Calculated properties

Formula	Case	Method	Remark	Result
gas-phase reaction Al(Me-amd)I2 → Al(CH3)I2 + CH3NCNCH3	Me-amd: N,N'-dimethylacetamidinate	ωB97M-V//PBE0-D3(BJ)	this method missed its lab check on main-group barriers; the saddle lies below the separated products; a bond opens before this saddle, over an unknown barrier	activation enthalpy at 298 K (one step) 257.9 kJ/mol
gas-phase reaction TaI5 + NH3 → TaI4(NH2) + HI	-	r2SCAN-D4//ωB97M-V	not checked against measurements; the barrier from the reactants' complex may be much higher	Δ‡H (one step, 298 K, from separated reactants) 19.3 kJ/mol
gas-phase ligand exchange Ru(C2H5)Cp(CO)2 + AlH(CH3)2 → RuHCp(CO)2 + Al(C2H5)(CH3)2	-	PBE0-D3(BJ)//ωB97X-D3(BJ)	not checked against measurements	H(TS) − H(separated reactants) at 298 K on the singlet (S = 0) surface 101.4 kJ/mol
gas-phase reaction SiH2(NHtBu)2 + H2O → SiH(NHtBu)2(OH) + H2	-	ωB97M(2)//PBE0-D3(BJ)	not checked against measurements; the barrier from the reactants' complex may be much higher	Δ‡H (one step, 298 K, from separated reactants) 124.2 kJ/mol
gas-phase reaction As(NMe2)3 + H2O → As(NMe2)2(OH) + HNMe2	-	ωB97M-V//PBE0-D3(BJ)	not checked against measurements; the barrier from the reactants' complex may be much higher	Δ‡H (one step, 298 K, from separated reactants) 72.1 kJ/mol; single-step Gibbs energy of the transition state relative to separated reactants at 298 K and 1 bar 119 kJ/mol; single-step Gibbs energy of the transition state relative to separated reactants at 500 K and 1 bar 151 kJ/mol; single-step Gibbs energy of the transition state relative to separated reactants at 700 K and 1 bar 182 kJ/mol
gas-phase reaction Si(OH)(OtBu)3 + HF → SiF(OH)(OtBu)2 + tBuOH	-	r2SCAN-D4//PBE0-D3(BJ)	not checked against measurements; the barrier from the reactants' complex may be much higher	Δ‡H (one step, 298 K, from separated reactants) 41.8 kJ/mol
gas-phase reaction between GeH₄ and SiCl₂ yielding the insertion product GeH₃SiHCl₂	-	PW6B95-D3(BJ)//ωB97X-D3(BJ)	the same calculation in ωB97M-V missed its lab check on activation energies	H(TS) − H(separated reactants) at 298 K on the singlet (S = 0) surface 74.7 kJ/mol
gas-phase oxidative addition IrCp(CO) + H2O → IrHCp(OH)(CO)	-	r2SCAN-D4//ωB97X-D3(BJ)	the same calculation in ωB97M-V missed its lab check on activation energies; strong spin-orbit coupling is left out	enthalpy barrier at 298 K with respect to the free reactants on the triplet potential energy surface 104.7 kJ/mol
gas-phase reaction Ti(MeCp)(NMe2)3 → Ti(MeCp)H(NMe2)2 + MeN=CH2	-	CCSD(T)//PBE0-D3(BJ)	not checked against measurements	enthalpy of activation at 298 K (one step) 210.6 kJ/mol
the gas-phase reaction Al(dmap)Cl2 → AlHCl2 + CH3N(CH3)CH2C(CH3)O	dmap: 1-dimethylamino-2-propoxide	ωB97M-V//PBE0-D3(BJ) in PySCF	this method missed its lab check on main-group barriers; the saddle lies below the separated products	activation enthalpy at 298 K (one step) 245.0 kJ/mol
gas-phase reaction POCl3 + H2O → POCl2(OH) + HCl	-	r2SCAN-D4//PBE0-D3(BJ)	not checked against measurements; the barrier from the reactants' complex may be much higher	Δ‡H (one step, 298 K, from separated reactants) 139.0 kJ/mol
the gas-phase reaction Al(CH3)3 + SiF(OSiH3)3 → Al(CH3)2F + Si(CH3)(OSiH3)3	second reactant: a molecular model of a fluoride; surface modeled: silica	PBE0-D3(BJ)//ωB97X-D3(BJ)	not checked against measurements	H(TS) − H(separated reactants) at 298 K on the singlet (S = 0) surface 36.9 kJ/mol
gas-phase reaction GeMe4 + HF → GeMe3F + CH4	-	ωB97M(2)//PBE0-D3(BJ)	not checked against measurements; the barrier from the reactants' complex may be much higher	Δ‡H (one step, 298 K, from separated reactants) 149.0 kJ/mol
gas-phase reaction SiHMe(OEt)2 + NH3 → SiH(NH2)(OEt)2 + CH4	-	PBE0-D3(BJ)	not checked against measurements; the barrier from the reactants' complex may be much higher	Δ‡H (one step, 298 K, from separated reactants) 181.1 kJ/mol; single-step activation entropy from isolated reactants at T = 298 K, p = 1 bar -172 J/(mol K)
gas-phase reaction SnH3(NEt2) → SnH3(NHEt) + C2H4	-	ωB97M-V//PBE0-D3(BJ)	not checked against measurements	enthalpy of activation at 298 K (one step) 260.3 kJ/mol; one-step activation free energy at 298 K and 1 bar 260 kJ/mol; one-step activation free energy at 500 K and 1 bar 260 kJ/mol; one-step activation free energy at 700 K and 1 bar 260 kJ/mol
gas-phase reaction Al(CH3)I2 → AlI + CH3I	-	r2SCAN+rVV10//PBE0-D3(BJ)	the same calculation in ωB97M-V missed its lab check on main-group barriers	activation enthalpy at 298 K (one step) 365.4 kJ/mol
gas-phase reaction RhHF2 → RhF + HF	-	PBE0-D3(BJ)	not checked against measurements; the saddle lies below the separated products	enthalpy of activation at 298 K (one step) 77.2 kJ/mol; STS − S_reactants at 298 K and 1 bar, single step 3 J/(mol K)
oxidative addition (OA) reaction between gaseous Ru(dmbd)(CO)₂ and NH₃ that produces gaseous RuH(dmbd)(NH₂)(CO)₂	dmbd: 2,3-dimethylbutadiene	r2SCAN-D4//ωB97X-D3(BJ)	the same calculation in ωB97M-V missed its lab check on activation energies	H(TS) − H(separated reactants) at 298 K on the singlet (S = 0) surface 60.5 kJ/mol
bimolecular oxidative-addition reaction between Co(CO)₃(g) and SiH₂Cl₂(g) producing Co(SiH₂Cl)Cl(CO)₃(g)	-	ωB97M-V//ωB97X-D3(BJ)	this method missed its lab check on activation energies	enthalpic barrier at 298 K from infinitely separated reactants along the doublet reaction path 4.0 kJ/mol
gas-phase reaction Cu(OtBu) → Cu(OH) + Me2C=CH2	-	ωB97M(2)//PBE0-D3(BJ)	not checked against measurements; the program warned about an electronic state	enthalpy of activation at 298 K (one step) 239.2 kJ/mol
gas-phase reaction Hf(CH3O)3Cp + Si(NH2)4 → Hf(NHSi(NH2)3)(CH3O)2Cp + CH3OH	second reactant: a molecular model of an amino group; surface modeled: silicon nitride	PW6B95-D3(BJ)//ωB97X-D3(BJ)	not checked against measurements; the saddle lies below the separated products; another of the model's groups binds in the highest saddle, which may lie too low	H(TS) − H(separated reactants) at 298 K on the singlet (S = 0) surface -5.7 kJ/mol
the gas-phase ligand exchange NbF5 + SiH2Cl2 → NbClF4 + SiH2ClF	-	r2SCAN-D4//ωB97X-D3(BJ)	not checked against measurements	H(TS) − H(separated reactants) at 298 K on the singlet (S = 0) surface 39.9 kJ/mol
gas-phase reaction GaBr3 + H2O → GaBr2(OH) + HBr	-	ωB97M-V	not checked against measurements; the saddle lies below the separated products; the barrier from the reactants' complex may be much higher	Δ‡H (one step, 298 K, from separated reactants) 40.3 kJ/mol; single-step Gibbs energy of the transition state relative to separated reactants at 298 K and 1 bar 80 kJ/mol; single-step Gibbs energy of the transition state relative to separated reactants at 500 K and 1 bar 108 kJ/mol; single-step Gibbs energy of the transition state relative to separated reactants at 700 K and 1 bar 136 kJ/mol; single-step activation entropy from isolated reactants at T = 298 K, p = 1 bar -134 J/(mol K)
gas-phase reaction Zr(NHMe)(OMe)3 → ZrH(OMe)3 + HN=CH2	-	r2SCAN-D4//PBE0-D3(BJ)	not checked against measurements; the saddle lies below the separated products	enthalpy of activation at 298 K (one step) 168.4 kJ/mol
gas-phase reaction HfCl3(NHiPr) → HfCl3(NH2) + propene	-	ωB97M(2)//PBE0-D3(BJ)	not checked against measurements	enthalpy of activation at 298 K (one step) 293.2 kJ/mol
gas-phase reaction Sn(tBu)(NMe2)3 + NH3 → Sn(NH2)(NMe2)3 + isobutane	-	r2SCAN-D4//PBE0-D3(BJ)	not checked against measurements; the barrier from the reactants' complex may be much higher	Δ‡H (one step, 298 K, from separated reactants) 165.2 kJ/mol
the gas-phase reaction SiI3N(C(CH3)(NCH3))(CH3) → CH3NC(CH3)NCH2 + SiHI3	-	CCSD(T)//PBE0-D3(BJ)	the same calculation in ωB97M-V missed its lab check on main-group barriers	activation enthalpy at 298 K (one step) 239.3 kJ/mol
gas-phase reaction BiH2(NHtBu) → BiH2(NH2) + Me2C=CH2	-	ωB97M(2)//PBE0-D3(BJ)	not checked against measurements	enthalpy of activation at 298 K (one step) 259.3 kJ/mol
gas-phase oxidative addition Rh(C2H4)Cp + NH3 → RhH(C2H4)(NH2)Cp	-	PW6B95-D3(BJ)//ωB97X-D3(BJ)	the same calculation in ωB97M-V missed its lab check on activation energies	H(TS) − H(separated reactants) at 298 K on the singlet (S = 0) surface 34.7 kJ/mol
the gas-phase silylation BCl3 + Si2Cl6 → BCl2SiCl3 + SiCl4	-	ωB97M-V//ωB97X-D3(BJ)	not checked against measurements	H(TS) − H(separated reactants) at 298 K on the singlet (S = 0) surface 234.9 kJ/mol
gas-phase reaction Al(NiPr2)3 → Al(NHiPr)(NiPr2)2 + propene	-	ωB97M(2)//PBE0-D3(BJ)	not checked against measurements	enthalpy of activation at 298 K (one step) 271.2 kJ/mol
the gas-phase insertion SiCl4 + SiH2 → SiH2ClSiCl3	-	PBE0-D3(BJ)//ωB97X-D3(BJ)	the same calculation in ωB97M-V missed its lab check on activation energies	H(TS) − H(separated reactants) at 298 K on the singlet (S = 0) surface -26.2 kJ/mol